r2SCAN on r2SCAN+rVV10 geometries gives a surface Co atom (bonded to 9 Co, and to Ga of the adsorbate; 0.2 Å above the adsorbate-free surface's top heavy atom; one of 3 alike) beside intact adsorbed GaEt3 on uncovered (0001) face of cobalt (coverage 1.19 × 10¹⁴ cm⁻²) (remark: at best metastable, as a reacted form is lower) a Bader charge of Co (ground state) of 0.06 e, a Bader charge of Co (with the core hole, counting its charge) of -0.03 e, a local spin moment of Co (ground state) of 1.79 μB, a local spin moment of Co (with the core hole) of 0.48 μB and a range of the initial-state Co 2p3/2 shifts over the like atoms (highest less lowest) of 0.09 eV.